Q: What does hybrid DFT (HSE06) give for the complex formed by an As substitutional on N and a Ca substitutional on Ga in gallium mononitride (charge +2, spin 1/2, about C1 symmetry, nucleus: Ga with 3 N at 1.90 to 1.94 Å and 1 As at 2.38 Å, 2.38 Å from the atom with the most spin) (remark: the isotropic part lacks core polarization)?
A: The gallium-69 hyperfine parameter along the principal axis of weakest coupling is -25.4 MHz, the intermediate-magnitude principal value of the ⁶⁹Ga hyperfine tensor is -25.7 MHz and the largest-magnitude principal value of the ⁶⁹Ga hyperfine tensor is 27.1 MHz.